Computed values

According to optB88-vdW//rev-vdW-DF2, NH₃* on Ru(101̄5) with C5H5 preadsorbed at 1.8 nm⁻² (cell cross-section 1.69 nm^2) (remark: the same calculation in rev-vdW-DF2 missed its lab check on clean surfaces; the clean surface's cell may differ in width) has a change in adsorption energy relative to the clean surface (positive = weaker binding) of 0.28 eV.